PBEsol+SOC run on Co2Ni3Pd3 (P2/m) finished: net moment = 0.8 μB/atom
HSE06 run on YMnGe, (001) film, about 14 Å thick (on the ordered crystal's own axes), with La for the outermost Y finished: net moment = 1.2 μB/atom
TASK run on LiUO3 (R3c) finished: net moment = 0.2 μB/atom
HSE06 run on Sc4Mn4PbSi3 (I4mm) finished: net moment = 1.3 μB/atom
BEEF-vdW run on Hf2VS4Te2 (C2/m), sheet, 2 layers finished: net moment = 0.2 μB/atom
PBEsol run on U2SbN2(100) surface (I4/mmm), 3.8 Å film finished: net moment = 0.6 μB/atom
HSE06 run on ThCr2Si2-type GdIr2Si2(100) surface, 8.1 Å film (remark: not the ground state) finished: net moment = 1.5 μB/atom
r2SCAN+rVV10 run on NiNbO4(001) surface (C2/m), 12.2 Å film finished: net moment = 0.2 μB/atom
rVV10 run on PuNiC2(010) surface (Amm2), 4.5 Å film finished: net moment = 1.4 μB/atom
HSE03 run on BaMnN3(100) surface (Cmcm), 6.2 Å film (remark: doubtful: the cells may differ in a second way, such as a distortion that only some of them made, so their differences needn't come from the stated change) finished: net moment = 0.3 μB/atom
HSE06 run on Ti2CoGa3(10-10) surface (P6_3/mmc), 8.7 Å film finished: net moment = 0.6 μB/atom
PBEsol run on Co2N (dicobalt nitride) (P-31m), (11-20) facet, 6.9 Å film (remark: doubtful) finished: net moment = 0.1 μB/atom